Calculated properties

crystal  symmetry  functional  result
LiUNbO6  P21/c, monoclinic  DFT (r2SCAN)  EFG tensor eigenvalue Vzz for Nb 8.26 ×10²¹ V/m²; Nb quadrupolar asymmetry parameter ηQ 0.79; magnitude of CQ(Nb) 63.9 MHz; highest zero-field quadrupole resonance frequency of the Nb nuclei 10.1 MHz
CaMg2NpO6  R3, rhombohedral  r2SCAN+U  EFG tensor eigenvalue Vzz for Ca 1.94 ×10²¹ V/m²; Ca quadrupolar asymmetry parameter ηQ 0.00; magnitude of CQ(Ca) 1.91 MHz; highest zero-field quadrupole resonance frequency of the Ca nuclei 0.410 MHz